First-principles data

Within LDA, ordered MoSe0.5Te1.5 [Pm] (-1.5% uniaxial strain along [100]) is found to have a density of states N(E) averaged over approximately EF ± 0.2 eV of 0.329 states/eV per atom, a strain energy per atom of 1.556 meV/atom and a stress along the uniaxial loading direction (positive for tension) of -1.512 GPa.
ordered Ti2BiSb2.5As0.5 [Amm2] was studied in PET-MAD-S 1.6 (machine-learned potential), where its V/N equals 22.0 Å^3/atom.
Within r2SCAN, MgHg3Se4 [I-42m] is found to have a formation energy per atom of -0.55 eV atom⁻¹.
V2MoCu [Fm-3m] was studied in PBEsol+SOC, where its density of states N(E) averaged over approximately EF ± 0.2 eV equals 1.279 states/eV per atom.
cadmium germanium nitride (CdGeN2) [I-42d] (+0.8% biaxial strain in the (001) plane) was studied in r2SCAN, where its lattice parameter a equals 4.972 Å, its unit cell dimension c equals 8.534 Å, its density equals 6.708 g/cm^3, its mean nearest-neighbor separation equals 1.971 Å, its min. N–1NN distance equals 1.867 Å and its maximum first-shell bond length around nitrogen equals 1.867 Å.
TaMoN2 [P321] was studied in SG4, where its V/N equals 10.9 Å^3/atom.
Within AM05, Ba2Sr3Pd [Immm] (-2.4% biaxial strain in the (001) plane) is found to have a density of states N(E) averaged over approximately EF ± 0.2 eV of 0.942 states/eV per atom.
1T-vanadium disulfide (+2.25% shear strain between [11-20] and [0001]) was studied in r2SCAN+D3(BJ), where its lowest optical-branch frequency at the BZ center (negative for an imaginary mode) equals 137.1 1/cm.